Computed values

NiAg2Cu2Al5 (Cm, No. 8) by MS-PBEl (remark: doubtful: it includes the strain energy of another functional's geometry) -> E_f -0.26 eV atom⁻¹
TaRuNi4 (F-43m, No. 216), point defect Rh(Ru), 1 in 4 by OFR2 (remark: doubtful: it includes the strain energy of another functional's geometry) -> energy of substitution -0.56 eV
HfNb5B4 (P4/m, No. 83) by HISS -> theoretical energy band gap 0.00 eV
Ni5Si2 (Cccm, No. 66), point defect Vac(Ni)^{×} (12-fold site), 28-atom cell by HSE06 -> density of states within about 0.4 eV of the Fermi energy 0.318 states/eV per atom
Fe3Co2Ni7 (Pm, No. 6), point defect Ag(Ni) (site 3 of 4), 1 in 14 by HSE12 (remark: doubtful: the cells may be in different spin or electronic states, so their differences needn't come from the stated change) -> density of states within about 0.4 eV of the Fermi energy 0.141 states/eV per atom, spin polarisation near the Fermi level 20.92 %, total magnetic moment per cell 37.9 μ_B, largest single-site spin moment (m_max) 3.486 μ_B
Cu3Al4 (R-3m, No. 166), (11-20) facet, 7.0 Å film by HSE06 -> density of states within about 0.2 eV of the Fermi energy 0.309 states/eV per atom
Rh3In (Pmmn, No. 59), (100) facet, 9.0 Å film by r2SCAN -> surface formation energy 1.57 J/m2
TaCo2Al (Fm-3m, No. 225), (110) facet, 6.2 Å film by HISS -> density of states within about 0.2 eV of the Fermi energy 0.310 states/eV per atom, spin polarisation near the Fermi level 50.78 %, largest single-site spin moment (m_max) 1.689 μ_B
RuCd2C6N6 (P-31m), Se substituting for N, 1 in 18 by AM05 -> total magnetic moment per cell 1 μ_B, largest single-site spin moment (m_max) 0.312 μ_B
Nb7Au (P4/mmm, No. 123), point defect Vac(Au)^{×}, 32-atom cell, Au-rich by PBEsol -> energy of formation 3.13 eV
AgBi2S3F (P21/m, No. 11), (010) facet, 7.9 Å film by r2SCAN -> electron affinity χ 3.99 eV
TiMo6Al (Pm-3), Zn substituting for Al, 1 in 4 by r2SCAN -> a 4.986 Å, mean dopant-site bond length (CN = 12) 2.787 Å, atomic volume change ΔΩ/Ω_0 -0.180 %
Mg2Y3Sc (P4/mmm, No. 123), point defect Sc(Mg)^{×}, 54-atom cell, from the pure elements by HSE06 (remark: doubtful: it includes the strain energy of another functional's geometry) -> energy of formation 0.50 eV
SrAuBi (F-43m, No. 216), (110) facet, 5.0 Å film by PBEsol -> ionisation energy 2.89 eV
Rh2ZnIn5 (P42/m), neutral Rh vacancy, 32-atom cell by r²SCAN+SOC -> density of states within about 0.4 eV of the Fermi energy 0.275 states/eV per atom
LaNbPO (P4/nmm, No. 129), (100) facet, 6.0 Å film by HSE06 -> density of states within about 0.2 eV of the Fermi energy 0.451 states/eV per atom
Zr3RhN (Cmcm, No. 63), (110) facet, 6.2 Å film by HSE06 (remark: doubtful: it includes the strain energy of another functional's geometry) -> surface formation energy 2.05 J/m2
Sc2MoO6 (P42/mnm, No. 136), (001) facet, 13.9 Å film by r²SCAN+D3(BJ)-ATM -> surface formation energy 1.60 J/m2
MnPt3 (P63/mmc, No. 194), (0001) facet, 6.7 Å film by r2SCAN -> net spin moment 1.23 μB/atom
NdCo2B2 (I4/mmm, No. 139) by TM (remark: doubtful: it includes the strain energy of another functional's geometry) -> E_f -0.43 eV atom⁻¹
MnHfF6 (Fm-3m) by TASK -> largest single-site spin moment (m_max) 4.720 μ_B
Ta5W4Zn (P4/mmm), (101) surface, 9.5 Å film by HISS -> density of states within about 0.2 eV of the Fermi energy 0.409 states/eV per atom
MgY2Sn9 (P4/mmm, No. 123), point defect Ti(Y), 1 in 4 by PBEsol -> density of states within about 0.4 eV of the Fermi energy 0.534 states/eV per atom
K3TiNb2O9 (P-3m1, No. 164), point defect Vac(K)^{×} (site 2 of 2), 30-atom cell by MS1 -> density of states within about 0.4 eV of the Fermi energy 0.452 states/eV per atom